MoO₆Sr₃ [C2/m, no. 12], -1.5% uniaxial strain parallel to [010]; HSE06; volume 14.7 Å³ per atom
BaYPt4 [F-43m]; optPBE-vdW; volume 20.5 Å³ per atom
FeV₁₁ [Immm, no. 71]; PBEsol; volume 12.6 Å³ per atom
AlGe₂Ni₇ [I4/mmm, no. 139], under biaxial strain of +1.5% in the (001) plane; MACE-MPA-0 (machine-learned potential); volume 12.8 Å³ per atom